r²SCAN gives antiperovskite Sc3AlC [Pm-3m] a modulus of rigidity of 91 GPa and an E-modulus of 212 GPa.

r²SCAN predicts that La2GeS [I41/amd] has a modulus of rigidity of 41 GPa and an E-modulus of 101 GPa.

r2SCAN+U gives Ac2CuO4 [P4/nmm] a modulus of rigidity of 62 GPa and an E-modulus of 161 GPa.

r²SCAN gives Sr2CuNb5O10 [Pma2] a modulus of rigidity of 79 GPa and an E-modulus of 205 GPa.

r2SCAN+U gives Cu2Ta4O11 [C2/c] a modulus of rigidity of 61 GPa and an E-modulus of 168 GPa.

r²SCAN predicts that Y3ScO6 [Ia-3] has a modulus of rigidity of 69 GPa and an E-modulus of 181 GPa.

r²SCAN predicts that half-Heusler TaRuSb has a modulus of rigidity of 78 GPa and an E-modulus of 206 GPa.

r²SCAN predicts that SnGeSe2 [R3m] has a modulus of rigidity of 13 GPa and an E-modulus of 33 GPa.

r2SCAN+U predicts that Ni5Mn3O12 [R-3] has a modulus of rigidity of 108 GPa and an E-modulus of 276 GPa.

r2SCAN+rVV10 predicts that Rb12Th6Se19 [Cm] has a modulus of rigidity of 13 GPa and an E-modulus of 34 GPa.

r2SCAN+rVV10 predicts that antiperovskite Sr3SbN [Pm-3m] has a modulus of rigidity of 43 GPa and an E-modulus of 101 GPa.

r2SCAN+rVV10 gives PbZrS3 [Pnma] a modulus of rigidity of 36 GPa and an E-modulus of 95 GPa.

r2SCAN+rVV10 gives Sc2Cd2O [Fd-3m] a modulus of rigidity of 35 GPa and an E-modulus of 92 GPa.

r²SCAN predicts that YAlTeO6 [P-31c] has a modulus of rigidity of 86 GPa and an E-modulus of 220 GPa.

r²SCAN predicts that Ti4N5 [I4/m] has a modulus of rigidity of 167 GPa and an E-modulus of 407 GPa.

r²SCAN gives SnSi4N6 [P21/m] a modulus of rigidity of 60.9 GPa and an E-modulus of 151 GPa.

r2SCAN+rVV10 predicts that MgAl2Te4 [R-3m] has a modulus of rigidity of 16 GPa and an E-modulus of 41 GPa.

r²SCAN predicts that Ac2Ge2O7 [P21/c] has a modulus of rigidity of 33 GPa and an E-modulus of 88 GPa.

r2SCAN+rVV10 gives SeS [P4/nmm] a modulus of rigidity of 11 GPa and an E-modulus of 28 GPa.

Experiment gives Al2SiO5 (sillimanite, Pnma) a shear modulus of 92.9 GPa and a Young's modulus of 236 GPa (single crystal, isotropic average). GGA-PBEsol gives Al2SiO5 [I41/amd] a modulus of rigidity of 111 GPa and an E-modulus of 284 GPa.

r2SCAN+U gives MgV2O3 [P-3m1] a modulus of rigidity of 114 GPa and an E-modulus of 282 GPa.

r²SCAN gives Ba2La2Nd2Mg3HfTa2O18 [P21/c] a modulus of rigidity of 83 GPa and an E-modulus of 209 GPa.

r²SCAN predicts that LiBAs [P-3m1] has a modulus of rigidity of 42 GPa and an E-modulus of 96 GPa.

r2SCAN+rVV10 gives ScSbTe3 [R3m] a modulus of rigidity of 21 GPa and an E-modulus of 53 GPa.